Calculated properties

- Au2 Rh1 Ru1 in F222, no. 22: PBEsol calculated band gap 0.00 eV
- Ge1 Pb1 Si3 in R3m, no. 160: HSEsol average DOS within approximately ±0.2 eV of the Fermi level 0.089 states/eV per atom
- Pt1 Se6 Sn2 in R-3, no. 148: LDA calculated smallest valence-to-conduction band gap at the same k-point 0.509 eV
- Ca1 Cd2 Sn2 Sr1 in P3m1, no. 156: LDA (remark: doubtful: it includes the strain energy of another functional's geometry) formation energy from the elements -0.60 eV atom⁻¹
- CuAgSn in R-3m: r2SCAN electron-phonon resistivity at 300 K 10.4 μΩ cm
- Hf1 Mg2 Zn6 in P6/mmm, no. 191: BEEF-vdW formation energy from the elements -0.12 eV atom⁻¹
- K2NaInI4 in P2/m: r²SCAN+rVV10 volume 40.2 A^3/atom
- Fr6H2Br3Cl in Cm: HSE06 formation energy from the elements -1.30 eV atom⁻¹